Computed values

With transition-state theory on rev-vdW-DF2//r2SCAN+rVV10 (no better than guessing on published processes), we obtain for the initial uptake of W(CO)6 with no inhibitor on TiN(100) (bare) versus OH-terminated a-Al2O3 at 7.2 per nm² (P_prec = 10 Pa) (remark: this method missed its lab check on sticking probabilities; first steps on ideal surfaces, not a film's selectivity; one patch of a glass that a learned potential made; the limits are for a further step that takes 1 s or no time; the slab has a lower form; this approach missed its lab check on selectivity) a lower bound on log₁₀(r_TiN(100)/r_Al2O3) at 150 °C of 8.0, a lower bound on log₁₀(r_TiN(100)/r_Al2O3) at 250 °C of 3.7, a lower bound on log₁₀(r_TiN(100)/r_Al2O3) at 350 °C of 0.8, a log10(r_TiN(100)/r_Al2O3) upper bound (150 °C) of 13.7, a log10(r_TiN(100)/r_Al2O3) upper bound (250 °C) of 11.5 and a log10(r_TiN(100)/r_Al2O3) upper bound (350 °C) of 9.6.